According to hybrid DFT (HSE06), a neutral arsenic antisite on the rhodium site (As_Rh) in RhZrAs (#157) (27-site supercell) (remark: doubtful: the average over energy may be far from the value at the Fermi level itself, and can even change the other way) has an electronic density of states near the Fermi level (within about 0.4 eV) of 0.361 states/eV per atom.
At the hybrid DFT (HSE06) level, TaSc2Ba3O9 (#164) shows an electronic density of states near the Fermi level (within about 0.4 eV) of 0.437 states/eV per atom.
At the r2SCAN+SOC level, a neutral Si vacancy in HfTa3Si2 (Fmm2) (36-atom cell) shows an electronic density of states near the Fermi level (within about 0.4 eV) of 0.574 states/eV per atom.
At the DFT (PBEsol) level, Y3PbC (Pm-3m) shows an electronic density of states near the Fermi level (within about 0.4 eV) of 0.433 states/eV per atom.